Simulation summary

ordered Mg7In0.5Ga0.5 [#123], point defect Al(Ga), 1 of 4 replaced | r2SCAN (remark: doubtful) | density of electronic states g(E) within roughly 0.4 eV on either side of the Fermi level: 0.349 states/eV per atom
half-Heusler MgNiSb [#216], point defect Cd(Mg), 6.25% Cd doping | r2SCAN+SOC | density of electronic states g(E) within roughly 0.4 eV on either side of the Fermi level: 0.474 states/eV per atom